Calculated properties

Calculations on the band of the antisymmetric C-H stretch of CH3 bonded to C (2 modes per cell) at the reacting site after the step O-H* + SiMe3(OEt) → O-SiMe2(OEt)* + CH4 on SiO2(101) (α-cristobalite, 4.9 single silanols/nm²) (in-plane cell area of 1.6 nm²) with rev-vdW-DF2 (remark: not checked against measurements; the product may have lower forms) yield an integrated IR absorption intensity per cell, polarised along the surface normal of 11 km/mol.